Calculated properties

Calculations on ZnO (P63mc) with Ti on 6.25% of the Zn sites (2.6×10²¹ cm⁻³) (periodic array of neutral dopants, at the undoped r2SCAN lattice, site symmetry m, no spin-orbit coupling) with HSE06 on r2SCAN geometries (remark: not checked against measurements; another form is close in energy, and other methods may prefer it) yield a doping-induced shift of the lowest level of the split valence band edge (majority spin) of -0.620 eV, a spectral weight carried by the lowest level split from the top of the valence band, for majority spin of 8 %, a majority-spin VB edge shift (doped − undoped), second-lowest split level of -0.045 eV and a share of the valence-band-edge spectral weight in its second-lowest split component (majority spin) of 74 %.
With r2SCAN, we obtain for Mg on In's site next to O on P's site in zinc-blende InP [F-43m] (charge 0, C3v symmetry, local vibrational mode: the 3rd highest of 4, shared by the defect's Mg and O, in a phonon gap) a mode kinetic energy fraction on the defect Mg of 0.45, a mode kinetic energy fraction on the defect O of 0.09, a fraction of the mode's kinetic energy on a P atom 2.60 Å from the defect's Mg atom (largest fraction among 3 such atoms) of 0.06, a fraction of the mode's kinetic energy on a P atom 2.60 Å from the defect's Mg atom (2nd largest fraction among 3 such atoms) of 0.06, a kinetic energy fraction of the mode localised on the 3rd largest contributor of the 3 P neighbours at 2.60 Å from the defect Mg of 0.05 and a proportion of the vibrational mode's kinetic energy carried by an In neighbour 2.37 Å away from the O of the defect (greatest share of 3 such neighbours) of 0.03.
Calculations on an O atom (bonded to 2 In and 2 Ga at 1.87 to 2.18 Å) in amorphous InGaZnO_x (In/Ga/Zn molar ratio 2/3/1) (pristine structure from quench run 4) with HSE06 on r2SCAN geometries (remark: such values missed their lab check; a learned potential made the glass) yield a C_Q (e²qQ/h) of ¹⁷O of 2.20 MHz.
Calculations on an O vacancy holding one H (charge 0; with one electron trapped on metals) in amorphous In-Ga-Zn oxide (In:Ga:Zn = 2:1:3) with HSE06 on r2SCAN geometries (remark: not checked against measurements; a learned potential made the glass; such forms are almost never the stable ones; most sites may ionize in a larger cell; some sites aren't minima in HSE06; some sites have a separate and much higher structure than the next lower charge's) yield a total In, Ga and H hyperfine broadening of the ESR signal (1σ), average of 10 sites of 255.1 mT, a minimum standard deviation of the full EPR spectrum due to In, Ga and H hyperfine coupling among 10 sites of 17.4 mT, a maximum standard deviation of the full EPR spectrum due to In, Ga and H hyperfine coupling among 10 sites of 563.8 mT and a 1σ variation in the total rms hyperfine broadening of the ESR spectrum by In, Ga and H nuclei over 10 sites of 193.8 mT.
Calculations on the reaction Al(EtCp)(CH3)* → Al(EtCp)* + CH3* on Al/Ru-terminated RuAl(110) with optB88-vdW//rev-vdW-DF2 (remark: this method puts whole depositions too far uphill; an adsorbate's ring lies on the surface, and has nearly left its metal) yield a ΔE of reaction with adsorbates at infinite separation of 0.20 eV.
With HSE06 on r2SCAN+rVV10 geometries, we obtain for rock salt-type AlN:Be,Sn (12.5% Be, 12.5% Sn, relative to all cations) (fully relaxed Al36Be6Sn6N48 supercell, one special quasi-random structure) (remark: this method missed its lab check) a calculated E_gap (counting any defect levels) of 4.5 eV.
With ωB97M-V/SMD//B3LYP-D4 with no outer waters, we obtain for aqueous [RuO2(C4H4O6)(H2O)] (trigonal bipyramidal, triplet, ligand bound by 1 alcohol O and 1 carboxyl O, protonated at alcohol O and carboxyl O; ligand, in any protonation state: L-tartrate) a WBI(Ru–O_alcohol) of 0.68, a Ru–O(carboxyl) Wiberg bond index of 0.45, a ruthenium–oxo Wiberg bond order (WBO) of 1.49 and a Wiberg bond order between Ru and coordinated water of 0.28.
With r2SCAN+rVV10, we obtain for the ligand transfer O* + PCl3 → O-PCl2* + Cl*, which hands Cl to a top Y atom (originally bonded to 5 O) on bare (111) facet of bixbyite-structured Y2O3 (simulation cell with a 1.94 nm² cross-section parallel to the surface) a Cl-Y separation at the saddle point (bond formed in the reaction) of 2.87 Å, a P-O separation at the saddle point (bond formed in the reaction) of 1.72 Å, a r(P-Cl) at the TS, bond broken of 2.29 Å and an ω_imag at the TS, lower bound on its absolute value of 76 cm^-1.
With HISS, we obtain for As_Al near the Al2O3/cation-terminated In0.5Ga0.5As(001) interface (5.8 Å into the amorphous Al2O3 from interface 1, the upper cation-terminated (001) face of In0.5Ga0.5As against Al2O3, at a site bonded to 5 O) (remark: one site in one model; shallow levels aren't counted; includes a wider rearrangement of the stack) a charge state with the lowest formation energy at every Fermi level in the In0.5Ga0.5As gap of 0.00 e.
With r2SCAN on HSE06 geometries, we obtain for an O–Ge defect pair (O_{N}–Ge_{Al}) in 2H-AlN (charge -1, spin 1/2, about C1 symmetry, nucleus: Al with 1 O at 1.84 Å and 3 N at 1.90 to 1.96 Å, 2.77 Å from the atom with the most spin) (remark: this charge is never the stable one) a site spin magnetisation (Voronoi-cell integration) of 0.121 electrons.
With LAK on r2SCAN geometries, we obtain for InGaZnO4 (R3m) containing 1.4×10²¹ cm⁻³ of Re_Zn defects (11.1% of Zn sites) (crystal with Ga and Zn in separate layers, ordered array of neutral dopants, lattice fixed at undoped r2SCAN, site symmetry 1, no SOC) (remark: not checked against measurements; another form is close in energy, and other methods may prefer it) a calculated mean energy of the fourth-lowest majority-spin impurity band in the gap (above the valence band edge) of 2.13 eV, a calculated bottom of the fourth-lowest majority-spin impurity band in the gap (above the valence band edge) of 2.08 eV, a calculated top of the fourth-lowest majority-spin impurity band in the gap (above the valence band edge) of 2.19 eV, a filling of the fourth-lowest majority-spin impurity band in the gap of 100 %, a share on Re of the fourth-lowest majority-spin impurity band in the gap of 64 % and a share on Re's neighbors of the fourth-lowest majority-spin impurity band in the gap of 24 %.
Calculations on a Co atom (in C3CoO3; bonded to 3 C, and to 2 Si and Ti of the surface) of reacted Co(CO)3(NO) (split into C3CoO3 (on Si and Ti), N (on Si and Ti) and O (on Si and Ti)) on pristine (001) facet of C54-type TiSi2 (adsorbed at an areal density of 0.64/nm²) with PBEsol ΔSCF on r2SCAN+rVV10 geometries (remark: its lab check passed, but had no case like this; the thin slab distorts; the surface is metastable, as it has a lower form; its calibration, in a metal, may not carry over; other products may be lower; less sure for a transition metal in a compound) yield a Co 2p3/2 binding energy (referenced to the Fermi level, calibrated to one measured line) of 779.95 eV.
With r2SCAN ΔSCF on r2SCAN+rVV10 geometries, we obtain for a C atom (in C4H10AlO; bonded to 3 H and Al) of the adsorbed product of the step O-H* + AlMe2(OiPr) → O-AlMe(OiPr)* + CH4 on hydroxylated β-Ga2O3(010) surface with 5.8 terminal and 5.8 bridging OH groups per nm² (adsorbed at an areal density of 0.73/nm²) (remark: not checked against measurements; the product may have lower forms) a chemical shift of the carbon 1s binding energy relative to carbon bound to 3 H and Al in dimethylaluminium isopropoxide vapour of -1.26 eV, an initial-state part of the C 1s shift (relative to C bonded to 3 H and Al in gaseous AlMe2(OiPr)) of -0.27 eV and a final-state (screening) part of the C 1s shift relative to C bonded to 3 H and Al in gaseous AlMe2(OiPr) of -0.99 eV.
With PBEsol on rescaled r2SCAN geometries, we obtain for cleavage through a sheet of interstitial H in the (111) plane of Ir [Fm-3m] (15.63 H per nm² or 1 per primitive cell of the plane, neutral cell, cut between atomic planes 2.22 Å apart) a change in relaxed cleavage energy per hydrogen atom (energy of segregation from the crystal to the cleaved surface, negative means embrittlement) of -1.37 eV and a relative shift of the relaxed separation work from the pure-crystal value of -64.7 %.
Calculations on a Cd-for-Ga substitution in ordered Ga0.75Al0.25P [P-43m] (alloy with an ordered atomic arrangement) with r2SCAN yield a Bader charge of the Cd atom in charge state 0 of 0.59 e and a Bader charge of the Cd atom in charge state -1 of 0.58 e.
Calculations on an O atom (bonded to 3 In and 1 Ga; 3.81 Å from the defect) at interstitial H (charge +1; as a hydroxyl; nearest metals Ga at 2.3 Å, In at 2.4 Å, In at 2.6 Å, Ga at 2.7 Å and In at 2.9 Å) in amorphous indium-gallium oxide (1:2 In:Ga) with HSE06 on r2SCAN geometries (remark: such values missed their lab check; a learned potential made the glass) yield a C_Q (e²qQ/h) of ¹⁷O of 1.36 MHz.
With PBEsol, we obtain for the band of the antisymmetric deformation of CH3 bonded to N (8 modes per cell) at the reacting site before the step N-Hf(NH2)(NMe2)2* + NH3 → N-Hf(NH2)2(NMe2)* + HNMe2 (earlier: Hf(NMe2)4 binds at N-H and loses NMe2 as HNMe2, then NH3 replaces the grafted group's NMe2 with NH2, releasing HNMe2) on β-Si3N4(0001) (NH2: 6.0 nm⁻², NH: 6.0 nm⁻²) (cell covering 1.5 square nanometres) (remark: not checked against measurements; rough, from few k-points) an IR intensity per cell summed over both in-plane directions of 46 km/mol.
Calculations on Au migration by the interstitial mechanism in cubic BAs [F-43m] (path: the lowest for long-range travel, charge +1) with PBEsol (remark: not checked against measurements) yield a diffusion energy barrier of 0.81 eV, a ΔVm (> 0 if the migration barrier rises under compression) of 4.3 Å³, a rate of change of the diffusion barrier with equibiaxial tensile strain in the (001) plane, lowest value over orientations of -88 meV/%, a highest slope of migration energy vs. tensile biaxial strain in the (001) plane among hop orientations of 8 meV/%, a minimum strain derivative of the migration barrier over orientations, uniaxial stress along [110] (tensile strain positive) of -98 meV/% and a maximum strain derivative of the migration barrier over orientations, uniaxial stress along [110] (tensile strain positive) of 106 meV/%.
With HSE06, we obtain for an O–Ga defect pair (O_{As}–Ga_{As}) in ZB GaAs (charge 0, spin 1/2, about C1 symmetry, nucleus: As with 4 Ga at 2.44 to 2.60 Å, 3.8 Å from the atom with the most spin) (remark: the isotropic part lacks core polarization; in a test radical the isotropic part was over 25% off the all-electron value) a principal HFCC A(⁷⁵As), smallest in magnitude of 36.0 MHz, an intermediate-magnitude principal value of the ⁷⁵As hyperfine tensor of 37.5 MHz and an arsenic-75 hyperfine tensor eigenvalue with the largest absolute value of 63.4 MHz.
With r2SCAN molecular dynamics, we obtain for the S primary knock-on atom (PKA) in MoS2 (2H polytype, bonded to 3 Mo, 150-atom supercell at 0 K, r2SCAN+rVV10 lattice, recoil along [0.7 0.3 -1 0.48], 31° off a bond direction, passing 0.8 Å from the S atom 4.4 Å ahead, single trajectory at 51.4 eV recoil) a final number of molybdenum vacancies (V_Mo) of 0.00, a final number of sulfur vacancies (V_S) of 1, a number of surviving interstitials, off-site atoms and antisites of 1, a like-atom replacement count of 2 and a final distance of the primary recoil atom from its original lattice site of 6.6 Å.
With r2SCAN molecular dynamics, we obtain for the recoil ejection of AlF from the surface of pristine Al(100) after an uptake of 3.1 F atoms nm⁻² (single trajectory, 8.665 eV kick to the whole AlF group along the outward normal (3 Al-F surface bonds, Al 1.62 Å below the topmost atom), 1.27 nm² cell at 0 K, fragment taken as the kicked atoms with the ligands they carried, less any lost on the way) a rise of the departing fragment at a time of 8.83 fs of 0.51 Å, a rise of the departing fragment at a time of 20.6 fs of 1.06 Å, a rise of the departing fragment at a time of 35.71 fs of 1.51 Å, a rise of the departing fragment at a time of 182.38 fs of 2.05 Å, a rise of the departing fragment at a time of 199.02 fs of 2.52 Å and a rise of the departing fragment at a time of 335.87 fs of 3.02 Å.
Calculations on one excess Ge atom in MoN [Pnma] (occupying a N site after displacing its N atom) with r2SCAN yield a net Bader charge of germanium of -0.55 e, an atomic magnetic moment of germanium of 0 Bohr magnetons, a defect relaxation volume of 22.0 Å³, a closest Ge-Mo contact of 2.37 Å and a closest Ge-N contact of 2.68 Å.
With G0W0@ωB97X-D3(BJ)//ωB97X-D3(BJ), we obtain for gaseous ZrCl3(O2CH) (name: trichloro(formato)zirconium) (remark: not checked against measurements) a BE of occupied level 1 (levels counted from the highest, degeneracies grouped) of 11.8 eV, a BE of occupied level 2 (levels counted from the highest, degeneracies grouped) of 12.2 eV, a BE of occupied level 3 (levels counted from the highest, degeneracies grouped) of 12.4 eV, a BE of occupied level 4 (levels counted from the highest, degeneracies grouped) of 12.5 eV, a BE of occupied level 5 (levels counted from the highest, degeneracies grouped) of 12.6 eV and a BE of occupied level 6 (levels counted from the highest, degeneracies grouped) of 12.7 eV.
With r2SCAN+rVV10, we obtain for monolayer MoSe2 with an adsorbed Al_3 cluster (most stable cluster geometry obtained, surface reaction not included) (remark: this method missed its lab check) an energy released per atom when isolated adatoms aggregate into the cluster (positive if exothermic) of 0.47 eV, a ΔE for detaching one adatom to infinite separation on the surface of 1.02 eV, an E/atom above the bulk metal of 1.89 eV and an average binding energy per atom of the supported cluster, free-atom reference (positive = bound) of 1.85 eV.